First-principles data

We ran ωB97X-D3(BJ) on the gas-phase abstraction SiH(N(CH3)2)3 + F → SiH(N(CH2)(CH3))(N(CH3)2)2 + HF and found that its r_F–H (new bond in product 2) is 0.93 Å, its Mayer bond order (MBO) of the newly formed F–H bond in the second product is 0.97 and its Hirshfeld atomic charge of F in the second reaction product is -0.22 e.